DFT results

Ru(0001) (bare) versus SiOCH, represented by methylated amorphous SiO2 with 2.8 Si–CH3 and 1.4 OH per nm², initial uptake of tricarbonyl(trimethylenemethane)ruthenium after the inhibitor benzenethiol (100 Pa; a layer with a one-molecule gap in each cell wherever it stays), precursor pressure of 10 Pa; transition-state theory on rev-vdW-DF2//r2SCAN+rVV10 (no better than guessing on published processes) (remark: this method missed its lab check on sticking probabilities; first steps on ideal surfaces, not a film's selectivity; one patch of a glass that a learned potential made; the limits are for a further step that takes 1 s or no time; the slab may have a lower form; this approach missed its lab check on selectivity; uptake on Ru(0001) may be too high; uptake on SiOCH may be too low); log10 uptake-rate ratio, Ru(0001) over SiOCH, at 250 °C (lower bound) 9.9; log10 uptake-rate ratio, Ru(0001) over SiOCH, at 350 °C (lower bound) 9.0; upper limit of log10 of the uptake rate on Ru(0001) over that on SiOCH at 250 °C 12.3; upper limit of log10 of the uptake rate on Ru(0001) over that on SiOCH at 350 °C 13.1